First-principles data

With r2SCAN+rVV10, we obtain for TaWRu6 (P4/mmm) an average DOS within approximately ±0.4 eV of the Fermi level of 0.978 states/eV per atom.
With rev-vdW-DF2, we obtain for a neutral Se-on-Sb antisite (site 3 of 3) in InSb3SeTe5 (R3m) (40-atom cell, from the pure elements) (remark: doubtful: it includes the strain energy of another functional's geometry) a formation enthalpy of 1.00 eV.